First-principles data

Mg2TlSn2As5(001) surface (C2, No. 5) by r2SCAN meta-GGA => surface energy 0.59 J/m2
In2AlN3(110) surface (Cmc21, No. 36) by r2SCAN meta-GGA => surface energy 1.77 J/m2
Zn4AsS2Cl(103) surface (I-4, No. 82) by r2SCAN meta-GGA => surface energy 0.51 J/m2
Tb5ZrN6(40-1) surface (C2/m, No. 12) by r2SCAN meta-GGA => surface energy 1.54 J/m2
Zr2OsIrSb2(100) surface (P-4m2, No. 115) by r2SCAN meta-GGA => surface energy 1.63 J/m2
Pt2AuAl (P4/mbm), (201) surface by r2SCAN meta-GGA => surface energy 1.48 J/m2
Zr3SbO8(100) surface (P1, No. 1) by r2SCAN meta-GGA => surface energy 0.88 J/m2
SrCu6In6(010) surface (Immm, No. 71) by r2SCAN meta-GGA => surface energy 0.85 J/m2
TiGeSi(100) surface (Fdd2, No. 43) by r2SCAN meta-GGA => surface energy 1.85 J/m2
Mg2NiRhAs2(011) surface (Pmn21, No. 31), spin-restricted by r2SCAN meta-GGA => surface energy 0.91 J/m2
Bi14PdBr16 (P-1), (01-1) surface by r²SCAN+rVV10 => surface energy 0.22 J/m2
HfGe(210) surface (Pnma, No. 62) by r2SCAN meta-GGA => surface energy 1.16 J/m2
YAgS2(0001) surface (R-3m, No. 166) by r2SCAN meta-GGA (remark: may be polar) => surface energy 1.34 J/m2
LiThCu4(110) surface (Cmmm, No. 65) by r2SCAN meta-GGA => surface energy 1.21 J/m2
PrRhTe (F-43m), (210) surface by r2SCAN meta-GGA => surface energy 0.95 J/m2
ZnGaAlGeP4 (I-4), (121) surface by r²SCAN+rVV10 => surface energy 1.14 J/m2
SrZn4(112) surface (I4/mmm, No. 139) by r2SCAN meta-GGA => surface energy 0.79 J/m2
La2AcWO6Cl3 (P21/m), (1-10) surface by r²SCAN+rVV10 => surface energy 1.11 J/m2
Ag3SbO4(001) surface (P4122, No. 91) by r2SCAN meta-GGA => surface energy 0.72 J/m2
TiTa3Si2(010) surface (F222, No. 22) by r2SCAN meta-GGA => surface energy 2.56 J/m2
Hf4Ni3Pd9(20-21) surface (P-6m2, No. 187), spin-restricted by r2SCAN meta-GGA => surface energy 2.07 J/m2
Ba4P2S (Cc), (13-1) surface by r²SCAN+rVV10 (remark: may be polar) => surface energy 0.71 J/m2
gamma-CuBr(110) surface by r²SCAN+rVV10 => surface energy 0.20 J/m2
Tm3CuGeS7(10-11) surface (P63, No. 173) by r2SCAN meta-GGA (remark: may be polar) => surface energy 0.71 J/m2
AgRhS2(01-12) surface (R-3m, No. 166) by r²SCAN+rVV10 => surface energy 0.79 J/m2
ZnTi2O4F2(110) surface (C2, No. 5) by r2SCAN meta-GGA => surface energy 0.64 J/m2
Cu5Au4Si(010) surface (Cmmm, No. 65) by r2SCAN meta-GGA => surface energy 1.07 J/m2
Ni2GaSi(011) surface (P21/m, No. 11), spin-restricted by DFT (PBEsol) => surface energy 1.64 J/m2
Sr3MgTa2O9(201) surface (P21/c, No. 14) by r2SCAN meta-GGA => surface energy 1.42 J/m2
Y5Pd3(10-10) surface (P63/mcm, No. 193) by r2SCAN meta-GGA => surface energy 1.15 J/m2
NaY2Rh2O7 (Cmc21), (201) surface by r²SCAN+rVV10 (remark: may be polar) => surface energy 1.57 J/m2
Zr6Pd2Zn(110) surface (I4/mmm, No. 139) by r2SCAN meta-GGA => surface energy 1.81 J/m2